Simulation summary

[transition-state theory on r²SCAN+rVV10 (no better than guessing on published processes)] bare Cu(111) versus amorphous Al2O3 with 7.2 OH per nm², initial uptake of HfCl4 after the inhibitor acetic acid (100 Pa; a full layer wherever it stays), precursor at 10 Pa (remark: this method missed its lab check on sticking probabilities; first steps on ideal surfaces, not a film's selectivity; one patch of a glass that a learned potential made; the limits are for a further step that takes 1 s or no time; the slab has a lower form; this approach missed its lab check on selectivity; uptake on Al2O3 is rough; uptake on Cu(111) is rough): lower bound on log10(r_uptake on Cu(111) / r_uptake on Al2O3) at 250 °C = 0.0, lower bound on log10(r_uptake on Cu(111) / r_uptake on Al2O3) at 350 °C = 8.2, maximum log10 ratio of uptake rates, Cu(111) over Al2O3, at 250 °C (upper bound) = 21.3, maximum log10 ratio of uptake rates, Cu(111) over Al2O3, at 350 °C (upper bound) = 20.8